4H-silicon carbide, vanadium-on-Si substitution complexed with a Si vacancy, 4H polytype, charge -2, spin 1/2, on the hexagonal site of Si and the quasi-cubic site of Si, about C1 symmetry, nucleus: V with 4 C at 1.77 to 2.08 Å, part of the defect, 4.38 Å from the atom with the most spin | r2SCAN on HSE06 geometries (remark: not checked against measurements; the ground state is unsure) | ⁵¹V nuclear quadrupole coupling constant (NQCC) 8.54 MHz